Calculated properties

1. hydroxylated (101) face of α-cristobalite SiO2 with 4.9 OH nm⁻² present as single silanols, band of the umbrella of CH3 bonded to C (one mode per cell) at the reacting site after the step O-H* + Hf(MeCp)2Me(OMe) → O-Hf(MeCp)Me(OMe)* + MeCpH, 1.6 nm² cell: r2SCAN+rVV10 (remark: not checked against measurements; the product may have lower forms) infrared intensity per cell for polarization perpendicular to the surface 0.2 km/mol